First-principles data

With HSE06, we obtain for Ca₇CuPt₂O₁₂(001) (C2, No. 5) (terminated by O over 2 Ca, from the bulk band edges) an electron affinity (EA) of 1.19 eV. Calculations on Ba₂CaPd₃O₆(111) (Fmmm, No. 69) (terminated by O over CaPdO, from the bulk band edges) with r2SCAN yield an electron affinity (EA) of 2.87 eV. With HSE06, we obtain for K₃SbSe₃(110) (P2₁3, No. 198) (terminated by Se over K, from the bulk band edges) an electron affinity (EA) of 2.31 eV. With r2SCAN+rVV10, we obtain for the (210) surface of Al4Sb3As (P-43m) (ending in Al over SbAs, from the bulk band edges) an electron affinity (EA) of 3.84 eV. With r2SCAN+U, we obtain for GaMoO₄(110) (I4₁md, No. 109) (terminated by a half layer of O over a half layer of O, GaMo, 2 O, 2 O and GaMo, from the bulk band edges) an electron affinity (EA) of 5.36 eV. Calculations on NaMo₆Cl₁₃(001) (P1̄, No. 2) (terminated by Cl over Na, from the bulk band edges) with r2SCAN+U+rVV10 yield an electron affinity (EA) of 3.44 eV. With r2SCAN+U, we obtain for ScV₂O₆(010) (Cm, No. 8) (terminated by ScV₂O₆ over ScV₂O₆, from the bulk band edges) an electron affinity (EA) of 5.14 eV. With HSE06, we obtain for the (001) surface of LaY3S6 (P21/m) (ending in S over YS, from the bulk band edges) an electron affinity (EA) of 3.66 eV. With HSE06, we obtain for Ag₃FeF₈(100) (P1, No. 1) (terminated by Ag over 4 F, from the bulk band edges) an electron affinity (EA) of 7.08 eV. Calculations on the (100) surface of TlGaTe2 (I4/mcm) (ending in Te over TlGa, from the bulk band edges) with r2SCAN+rVV10 yield an electron affinity (EA) of 4.71 eV. With HSE06, we obtain for the (11-1) surface of patronite VS4 (C2/c) (ending in 2 S over S, from the bulk band edges) an electron affinity (EA) of 3.51 eV. With r2SCAN+rVV10, we obtain for Ba₂GdCl₇(010) (P2₁/c, No. 14) (terminated by Cl over Ba, from the bulk band edges) an electron affinity (EA) of 3.28 eV.